Computed values

tetragonal Sm4HoN5 (samarium holmium nitride) (space group I4); r²SCAN (remark: 4f levels left out); mass per unit volume 8.81 g/cm3
tetragonal BiCu2F8 (bismuth copper fluoride) (space group I422); r²SCAN; mass per unit volume 5.33 g/cm3
Ba6Sr2Pd (space group Fm-3m); r²SCAN; mass per unit volume 3.47 g/cm3
monoclinic calcium orthoarsenate (space group C2/m); r²SCAN; mass per unit volume 3.75 g/cm3 [observed: Ca3(AsO4)2 (R3c): density = 3.6 g/cm³ (298 K)]
monoclinic C10H12Co2N2O10 (space group P21/c); r2SCAN+rVV10; mass per unit volume 2.07 g/cm3
PuRu3C (space group Pm-3m); r²SCAN; mass per unit volume 13 g/cm3
orthorhombic Ba2SrTi3O9 (barium strontium titanium oxide) (space group Cmm2); r²SCAN; mass per unit volume 5.70 g/cm3
cubic NiRhPdAl intermetallic (space group F-43m); r²SCAN; mass per unit volume 9.34 g/cm3
rhombohedral CuZnFe4O8 (copper zinc iron oxide) (space group R3m); r2SCAN+U; mass per unit volume 5.37 g/cm3
tetragonal In2SnTe4 (indium tin telluride) (space group I-4); r2SCAN+rVV10 (remark: elastically unstable); mass per unit volume 5.77 g/cm3
cubic CaLa3Co intermetallic (space group Pm-3m); r²SCAN; mass per unit volume 4.91 g/cm3
cubic BiCu3Co4O12 (bismuth copper cobalt oxide) (space group Im-3); r2SCAN+U; mass per unit volume 7.56 g/cm3; SOC-corrected formation energy -0.996 eV/atom